{"formula": "Fe3Rh3AsP2", "sg": "Pm", "case": "+2.25% uniaxial strain along [010]", "xc": "PBE", "average volume per atom [A^3/atom]": 13.1}